{"formula": "ZrRb2Br6", "sg": "Fm-3m", "xc": "r2SCAN+rVV10", "volumetric mass density [g/cc]": 4.14, "energy above the convex hull of competing phases [meV atom⁻¹]": -77, "cohesive energy per atom [eV per atom]": 3.70}
{"formula": "Sn2As2Te5", "sg": "P-3m1", "xc": "r2SCAN+rVV10", "volumetric mass density [g/cc]": 6.39, "energy above the convex hull of competing phases [meV atom⁻¹]": 31, "cohesive energy per atom [eV per atom]": 2.92}
{"formula": "InBa4I3", "sg": "P2/c", "xc": "r2SCAN+rVV10", "volumetric mass density [g/cc]": 4.88, "energy above the convex hull of competing phases [meV atom⁻¹]": 26, "cohesive energy per atom [eV per atom]": 3.34, "total density of states (TDOS) at E_F [per eV per atom]": 0.47}
{"formula": "h-yttrium indium oxide", "xc": "r2SCAN+rVV10", "volumetric mass density [g/cc]": 6.01, "energy above the convex hull of competing phases [meV atom⁻¹]": 4, "cohesive energy per atom [eV per atom]": 6.00}
{"formula": "ScHgCsTe3", "sg": "Cmcm", "xc": "r2SCAN", "volumetric mass density [g/cc]": 5.84, "energy above the convex hull of competing phases [meV atom⁻¹]": 11, "cohesive energy per atom [eV per atom]": 3.05}
{"formula": "Sc4TeSe3", "sg": "Pmmm", "xc": "r2SCAN", "volumetric mass density [g/cc]": 5.21, "energy above the convex hull of competing phases [meV atom⁻¹]": 82, "cohesive energy per atom [eV per atom]": 4.89, "total density of states (TDOS) at E_F [per eV per atom]": 0.61}
{"formula": "Sc11Ge10", "sg": "I4/mmm", "xc": "PBEsol", "volumetric mass density [g/cc]": 5.17, "energy above the convex hull of competing phases [meV atom⁻¹]": 14, "total density of states (TDOS) at E_F [per eV per atom]": 0.70}
{"formula": "Au2O7Se2", "sg": "Pba2", "xc": "r2SCAN+rVV10", "volumetric mass density [g/cc]": 7.03, "energy above the convex hull of competing phases [meV atom⁻¹]": 5, "cohesive energy per atom [eV per atom]": 3.50}
{"formula": "Y2Al3Si", "sg": "Pmm2", "xc": "r2SCAN", "volumetric mass density [g/cc]": 3.77, "energy above the convex hull of competing phases [meV atom⁻¹]": 44, "cohesive energy per atom [eV per atom]": 4.53, "total density of states (TDOS) at E_F [per eV per atom]": 0.37}
{"formula": "cubic barium titanate", "xc": "r2SCAN+rVV10", "volumetric mass density [g/cc]": 6.13, "energy above the convex hull of competing phases [meV atom⁻¹]": 6, "cohesive energy per atom [eV per atom]": 6.61, "experimental value": "density = 6 g/cm³ (cubic perovskite, approximate)"}
{"formula": "Rb4PrBiI10O30", "sg": "C2", "xc": "r2SCAN", "volumetric mass density [g/cc]": 5.03, "energy above the convex hull of competing phases [meV atom⁻¹]": 0}
{"formula": "GaTa2C MAX phase", "sg": "P6_3/mmc", "xc": "r2SCAN", "volumetric mass density [g/cc]": 13.01, "energy above the convex hull of competing phases [meV atom⁻¹]": -11, "cohesive energy per atom [eV per atom]": 7.13, "total density of states (TDOS) at E_F [per eV per atom]": 0.38, "experimental value": "density = 13.01 g/cm³ (X-ray diffraction)"}
{"formula": "Si3Te2S", "sg": "P-3m1", "xc": "r2SCAN+rVV10", "volumetric mass density [g/cc]": 4.77, "energy above the convex hull of competing phases [meV atom⁻¹]": 474, "cohesive energy per atom [eV per atom]": 3.52, "total density of states (TDOS) at E_F [per eV per atom]": 0.10}
{"formula": "Ti3Cu3O", "sg": "Fd-3m", "xc": "r2SCAN", "volumetric mass density [g/cc]": 6.68, "energy above the convex hull of competing phases [meV atom⁻¹]": 4, "cohesive energy per atom [eV per atom]": 4.99, "total density of states (TDOS) at E_F [per eV per atom]": 0.59}
{"formula": "BiSbTeSe2", "sg": "R3m", "xc": "rev-vdW-DF2", "volumetric mass density [g/cc]": 6.84, "energy above the convex hull of competing phases [meV atom⁻¹]": -3}
{"formula": "ScCuS2", "sg": "P3m1", "xc": "r2SCAN+rVV10", "volumetric mass density [g/cc]": 4.00, "energy above the convex hull of competing phases [meV atom⁻¹]": -30, "cohesive energy per atom [eV per atom]": 5.13}
{"formula": "RhY2Si2", "sg": "C2/m", "xc": "r2SCAN+rVV10", "volumetric mass density [g/cc]": 5.75, "energy above the convex hull of competing phases [meV atom⁻¹]": -3, "cohesive energy per atom [eV per atom]": 5.87, "total density of states (TDOS) at E_F [per eV per atom]": 0.40}
{"formula": "α-titanium", "sg": "P6_3/mmc", "case": "spin-paired calculation", "xc": "r2SCAN", "volumetric mass density [g/cc]": 4.59, "cohesive energy per atom [eV per atom]": 4.67, "total density of states (TDOS) at E_F [per eV per atom]": 0.811, "experimental value": "Ti (P63/mmc): cohesive energy = 4.9 eV per atom (298 K); Ti (hexagonal, P63/mmc): density = 4.507 g/cm³ (298 K)"}
{"formula": "NbTiBiO6", "sg": "Pna2_1", "xc": "r2SCAN", "volumetric mass density [g/cc]": 6.67, "energy above the convex hull of competing phases [meV atom⁻¹]": 12, "cohesive energy per atom [eV per atom]": 6.02}
{"formula": "Hf3Zn4Ga4", "sg": "Immm", "xc": "r2SCAN", "volumetric mass density [g/cc]": 9.94, "energy above the convex hull of competing phases [meV atom⁻¹]": 114, "cohesive energy per atom [eV per atom]": 3.64, "total density of states (TDOS) at E_F [per eV per atom]": 0.38}
{"formula": "AlGa2Sb3", "sg": "I-4m2", "xc": "r2SCAN", "volumetric mass density [g/cc]": 5.07, "energy above the convex hull of competing phases [meV atom⁻¹]": 3, "cohesive energy per atom [eV per atom]": 3.06}
{"formula": "chalcopyrite silver gallium selenide", "xc": "r2SCAN", "volumetric mass density [g/cc]": 5.60, "energy above the convex hull of competing phases [meV atom⁻¹]": -40, "cohesive energy per atom [eV per atom]": 3.23, "experimental value": "density = 5.84 g/cm³ (chalcopyrite, X-ray), cohesive energy = 3.651 eV per atom (mass spectrometry)"}
{"formula": "BiLuTe3", "sg": "R3m", "xc": "r2SCAN+rVV10", "volumetric mass density [g/cc]": 7.52, "energy above the convex hull of competing phases [meV atom⁻¹]": 23, "cohesive energy per atom [eV per atom]": 3.79}
{"formula": "Lu3Fe4Ge4", "sg": "Immm", "xc": "r2SCAN", "volumetric mass density [g/cc]": 9.31, "energy above the convex hull of competing phases [meV atom⁻¹]": 21, "cohesive energy per atom [eV per atom]": 4.78, "total density of states (TDOS) at E_F [per eV per atom]": 0.57}